DFT results

## β-Si3N4(0001) functionalized with 6.0 NH2 and 6.0 NH per square nanometer, reaction N-GaMe2* + N2H4 → N-GaMe(NHNH2)* + CH4 (co-reactant's ligand exchange; following N-H* + GaMe3 → N-GaMe2* + CH4; the grafted Ga is bonded to one N and one NH2 of the surface), 1.50 nm² cell
RPBE//r2SCAN+rVV10 results
remark: r2SCAN+rVV10 missed its lab check on barriers
energy barrier, largest rise from a minimum to a saddle point: 1.63 eV
ΔE‡ relative to separated reactants: 1.34 eV
barrier for the reverse step from an intermediate: 2.38 eV

## Si vacancy near the interface of SiO2 on the polar faces of 4H-SiC (model 3), 3.2 Å into the 4H-SiC from interface 1, the Si face, (0001), of 4H-SiC against SiO2, at a site bonded to 4 C
TASK results
remark: one site in one model; one charge is only metastable; the same calculation in HSE06 missed its lab check
trap energy ET − EV for the -3/-4 transition, with EV of 4H-SiC: 2.99 eV